Calculated properties

DD-RSH-CAM run on Rb2CaZnF6 [Fm-3m, #225] finished: computed max. energy gap near EF = 12.46 eV, computed energy separation between the highest filled and lowest empty states = 12.46 eV
TASK run on PbSn2ZnS4 [Cm, #8], neutral Sn vacancy (3-fold site), 32-atom cell finished: computed max. energy gap near EF = 1.042 eV, computed energy separation between the highest filled and lowest empty states = 1.042 eV